Relaxed structures from a DFT study of these cases:
- an O vacancy with added N near the interface of amorphous Al2O3 on β-Ga2O3(-201)
- an O vacancy near the interface of amorphous Al2O3 on β-Ga2O3(-201)

They can include metastable forms and reference structures, such as a clean host or a free molecule. Learned potentials proposed many of the starting structures, and made any amorphous part.

A periodic cell (Al48Ga60NO161, charge +3, net moment 2 μB), relaxed in HSE06:
270
Lattice="10.5862 0 0 0.3246 10.5813 0 0 0 25.3893" pbc="T T T"
Al 0.484 9.941 0.04
Ga 5.977 8.686 0.1
Ga 3.694 6.652 0.246
Ga 7.856 0.146 0.442
Ga 9.897 2.251 0.375
Ga 1.723 4.24 0.418
O 3.405 4.849 0.814
O 5.464 6.943 0.758
O 1.022 2.671 1.042
O 0.442 5.521 1.047
O 7.619 9.069 1
O 4.779 9.962 1.091
O 9.609 0.472 1.182
O 6.212 4.018 1.187
O 8.415 6.129 1.164
O 6.673 1.435 1.274
O 3.888 1.9 1.269
O 2.618 7.694 1.282
O 10.499 8.494 1.313
O 1.86 10.429 1.322
O 8.795 3.378 1.395
Ga 6.449 5.887 2.019
Ga 4.342 3.759 2.105
Ga 2.083 1.604 2.237
Ga 1.045 7.182 2.242
Ga 8.697 8.021 2.18
Ga 3.217 9.275 2.17
Ga 5.068 0.793 2.446
Ga 7.274 2.897 2.519
Ga 9.369 4.943 2.48
Ga 10.852 10.103 2.635
O 4.937 5.316 3.122
O 7.12 7.36 3.133
O 2.761 3.212 3.164
O 3.321 0.37 3.306
O 9.9 6.703 3.257
O 5.511 2.516 3.352
O 7.673 4.628 3.372
O 2.073 6.029 3.431
O 4.29 8.182 3.415
O 1.49 8.824 3.411
O 9.257 9.446 3.442
O 0.629 1.079 3.478
O 6.462 10.247 3.51
O 8.332 1.759 3.616
O 10.517 3.918 3.557
Ga 3.781 6.494 3.955
Ga 5.989 8.527 4.004
Ga 1.65 4.358 4.061
Ga 7.799 0.092 4.158
Ga 10.016 2.257 4.158
Ga 9.76 6.853 5.126
Ga 3.195 0.492 5.16
Ga 5.383 2.622 5.207
Ga 7.568 4.741 5.218
Ga 1.383 8.925 5.247
O 4.891 0.937 5.729
O 9.267 5.185 5.741
O 7.074 3.061 5.772
O 0.845 7.257 5.753
O 3.061 9.41 5.764
O 1.49 4.46 5.935
O 3.665 6.581 5.867
O 5.864 8.684 5.894
O 7.691 0.234 6.002
O 2.065 1.676 5.985
O 9.877 2.363 6.009
O 4.229 3.807 5.962
O 6.415 5.927 5.961
O 8.616 8.022 5.954
O 10.8 10.133 5.999
Ga 4.846 5.359 6.928
Ga 7.052 7.464 6.936
Ga 4.094 8.324 6.933
Ga 0.504 1.102 6.982
Ga 8.108 1.995 7.016
Ga 2.674 3.224 6.96
Ga 10.291 4.114 6.986
Ga 1.895 6.205 6.951
Ga 9.234 9.557 6.971
Ga 6.252 10.453 6.965
O 9.312 0.745 8.017
O 6.543 1.415 8.016
O 0.915 2.873 8.005
O 8.733 3.541 8.026
O 3.092 4.995 7.985
O 0.347 5.627 8.02
O 5.268 7.1 7.967
O 2.522 7.749 7.966
O 7.453 9.2 7.981
O 4.713 9.863 7.985
O 3.695 2.173 8.232
O 5.87 4.307 8.231
O 8.066 6.412 8.234
O 10.25 8.507 8.245
O 1.521 0.047 8.257
Ga 3.231 0.476 8.749
Ga 5.386 2.62 8.754
Ga 7.567 4.736 8.763
Ga 9.77 6.822 8.771
Ga 1.372 8.93 8.761
Ga 0.796 2.991 9.843
Ga 2.954 5.113 9.83
Ga 5.144 7.223 9.809
Ga 7.338 9.316 9.819
Ga 9.202 0.843 9.857
O 4.632 5.569 10.437
O 6.823 7.659 10.435
O 0.281 1.337 10.464
O 2.472 3.451 10.459
O 9.003 9.763 10.456
O 3.113 0.603 10.633
O 5.279 2.729 10.639
O 3.984 8.391 10.616
O 1.229 9.045 10.64
O 6.176 10.506 10.615
O 8.063 2.036 10.687
O 10.231 4.154 10.699
O 7.469 4.841 10.655
O 1.815 6.288 10.684
O 9.65 6.93 10.662
Ga 1.333 0.228 11.618
Ga 6.466 1.456 11.592
Ga 8.661 3.591 11.641
Ga 5.676 4.5 11.613
Ga 7.861 6.58 11.637
Ga 2.442 7.827 11.643
Ga 4.619 9.925 11.588
Ga 3.531 2.361 11.655
Ga 0.261 5.718 11.66
Ga 10.073 8.689 11.663
O 2.84 9.562 12.648
O 10.669 10.262 12.647
O 4.734 1.135 12.717
O 1.983 1.757 12.671
O 6.875 3.257 12.678
O 4.17 3.899 12.73
O 6.313 6.003 12.707
O 8.521 8.069 12.704
O 9.075 5.366 12.761
O 0.645 7.507 12.808
O 5.633 8.87 12.846
O 7.462 0.407 12.87
O 1.267 4.66 12.909
O 9.632 2.606 13.022
O 3.433 6.806 12.96
Ga 0.81 2.961 13.345
Ga 7.338 9.28 13.337
Ga 9.167 0.858 13.379
Ga 5.14 7.211 13.445
Ga 2.961 5.107 13.455
Al 6.428 3.36 14.34
Al 2.729 9.674 14.395
Al 4.667 1.11 14.495
Al 9.102 5.737 14.465
Al 0.534 7.663 14.607
O 4.365 10.108 14.93
O 6.272 1.737 15.034
N 8.253 3.929 15.091
O 10.699 6 15.139
O 1.266 0.205 15.156
O 8.95 0.85 15.212
O 0.92 2.837 15.238
O 2.12 8.217 15.18
O 7.215 9.361 15.214
O 3.629 2.296 15.347
O 5.562 4.559 15.277
O 2.847 5.043 15.275
O 5.263 7.34 15.318
O 7.922 6.639 15.379
O 9.917 8.723 15.452
Al 2.081 1.583 15.879
Al 7.194 0.418 15.968
Al 6.324 6.083 16.019
O 8.507 3.362 16.156
Al 4.003 3.912 16.181
Al 5.469 8.984 16.159
Al 10.387 10.341 16.227
Al 10.259 2.788 16.44
Al 8.396 8.189 16.405
Al 1.45 5.263 16.502
O 5.57 0.074 16.954
Al 2.292 8.345 16.981
O 10.555 1.32 17.262
O 10.659 4.249 17.3
O 3.905 9.035 17.267
O 8.602 10.365 17.282
O 1.48 6.832 17.378
O 6.715 8.075 17.351
O 2.58 1.01 17.512
O 2.658 4.231 17.461
O 6.795 5.354 17.546
O 0.974 9.471 17.462
O 5.021 3.556 17.711
O 9.292 7.218 17.709
Al 4.079 0.112 17.897
Al 1.07 0.406 18.314
Al 8.198 6.014 18.392
Al 6.663 3.768 18.618
Al 0.321 7.485 18.742
Al 3.767 4.167 18.796
Al 7.771 0.485 18.903
O 8.475 4.299 18.925
O 6.69 1.931 18.963
Al 10.229 4.198 19.028
Al 6.591 8.274 19.145
O 4.402 0.472 19.627
O 4.039 5.665 19.637
O 10.673 5.826 19.612
O 2.053 7.981 19.616
O 4.883 8.377 19.712
O 7.482 6.838 19.759
O 7.505 9.626 19.756
O 9.122 0.699 19.933
O 0.442 2.915 19.892
O 10.271 8.636 19.944
O 1.167 0.209 19.977
O 3.457 2.938 20.023
Al 5.202 2.094 20.157
Al 3.532 7.255 20.165
O 5.853 3.933 20.262
Al 4.41 9.751 20.792
Al 10.512 1.293 20.945
Al 1.919 3.079 20.86
Al 1.206 9.143 20.89
Al 9.054 9.618 20.935
Al 5.065 5.358 21.192
Al 0.329 5.855 21.365
Al 8.007 6.523 21.437
O 1.682 4.691 21.667
O 9.24 5.24 21.845
O 4.109 6.866 21.804
O 2.926 9.435 21.756
O 5.535 1.652 21.884
O 10.608 10.256 21.942
O 1.55 1.833 21.978
O 6.407 6.229 22.046
O 0.933 7.358 22.016
O 8.67 8.046 21.959
O 5.554 9.391 22.062
O 9.486 2.221 22.251
O 8.157 10.576 22.329
O 4.358 4.31 22.517
Al 6.178 0.134 22.735
Al 5.499 7.678 22.819
Al 5.583 3.101 22.95
Al 8.893 3.736 22.931
Al 2.74 4.781 23.116
Al 9.27 0.665 23.254
O 7.173 3.694 23.482
Al 3.126 9.433 23.562
Al 1.749 1.743 23.703
Al 8.652 8.294 23.715
Al 1.03 7.379 23.757
O 6.932 7.967 23.966
O 3.075 0.555 24.092
O 2.153 3.437 24.114
O 2.292 6.148 24.172
O 9.908 7.042 24.241
O 4.305 8.202 24.168
O 1.555 8.968 24.267
O 0.248 1.044 24.368
O 9.756 4.159 24.414
O 9.434 9.738 24.411
O 5.271 2.411 24.503
O 6.196 10.524 24.473
O 8.271 1.674 24.686
Al 4.486 0.926 25.202
Al 6.861 2.851 25.241
Al 9.616 5.665 25.308
